Computed values

Formula, Symmetry, Case, Theory, Result, experimental value
monoclinic rubidium rhodium telluride Rb2Rh3Te6, "C2/m, #12", -, r²SCAN, phonon-limited resistivity at 300 K along the best direction in r2SCAN 196.76 μΩ cm, -
tetragonal indium gallium antimonide In3GaSb4, "I-42m, #121", -, "r2SCAN+rVV10 with the gap of HSE06, with independent particles", film's extinction coefficient k at 365 nm 1.84; film's refractive index n at 365 nm 3.91, -
Zr4GeTe3, Pm-3m, -, r²SCAN, density 7.09 g/cm³; energy above competing phases 366 meV/atom; cohesive energy 4.83 eV/atom; states at Fermi level 0.73 per eV per atom, -
monoclinic barium cerium zirconium oxide Ba5Ce4ZrO15, "C2/m, #12", -, perturbation theory (r2SCAN), "electronic permittivity, as AMSET was given it 4.9", -
AgCd, Pm-3m, (221) surface, r²SCAN, surface energy 0.93 J/m2, -
Ta2Ni9Cu, P4/mmm, -, r²SCAN, ratio of the second-greatest to the greatest of the three principal plasma energies 1; share of sunlight that a flat surface absorbs 37 %; transmittance of daylight through a film 10 nm thick 13 %; plasmonic quality −ε1/ε2 at 633 nm 0.04; reflectance at 633 nm 64 %; contrast of the reflectance between polarisations at 633 nm 6 points, -
ferroelectric LN, "R3c, #161", -, Boltzmann equation in r2SCAN, "share of the lattice thermal conductivity that is tunnelling between modes in r2SCAN at 300 K 10.13 %; ratio of the best direction's lattice thermal conductivity to the worst's at 300 K by the Boltzmann equation in r2SCAN 1.34; lattice thermal conductivity in its worst direction at 300 K by the Boltzmann equation in r2SCAN 4.12 W/(m K); mean width of the phonons, as a share of their frequency, in r2SCAN at 300 K 3.0 %; mean lattice thermal conductivity at 300 K by the Boltzmann equation in r2SCAN 4.59 W/(m K)", "thermal conductivity 4.2 W/(m K) (trigonal, 298 K)"
rhombohedral dizinc stannate, "R-3, #148", -, HSE06, calculated least direct gap 2.87 eV; calculated band gap with spin-orbit coupling 2.87 eV; density 5.69 g/cm³; energy above competing phases 120 meV/atom, "Zn2SnO4 (spinel, Fd-3m): density 6.393 g/cm³ (X-ray density)"
HgZn3Se4, Pmn21, -, r2SCAN+rVV10, shear modulus 24 GPa; Young's modulus 64 GPa, -
monoclinic mercury selenide Hg5Se, "C2/m, #12", -, r2SCAN+rVV10, volume 25.1 Å³/atom, -
wurtzite aluminium nitride, -, -, fully quasi-harmonic phonons in HSE06 (with r2SCAN's k-mesh correction), mean linear thermal expansion at 300 K in the full quasi-harmonic approximation by HSE06 2.9 10⁻⁶/K, "linear thermal expansion coefficient 4.6 10⁻⁶/K (ceramic, 98% AlN)"
orthorhombic Nb-Fe compound Nb8Fe(100) slab, "Fmmm, #69", -, r2SCAN+rVV10, surface energy 2.53 J/m2, -
orthorhombic magnesium zinc sulfide MgZn2S3, "Cmc2_1, #36", -, "r2SCAN+rVV10 with the gap of HSE06, with independent particles", highest principal long-wave refractive index 2.19; energy of the single oscillator that stands for its dispersion 7.5 eV, -
monoclinic silver magnesium gallium selenide AgMgGaSe3(010) slab, "Cc, #9", -, r2SCAN+rVV10, surface energy 0.48 J/m2, -
hexagonal Mo-Ru compound MoRu3, "P6_3/mmc, #194", -, r²SCAN, bulk modulus 321 GPa, -
monoclinic As4Cd3Ni3O16, "P2_1/c, #14", -, r2SCAN+U, shear modulus 31 GPa; Young's modulus 82 GPa, -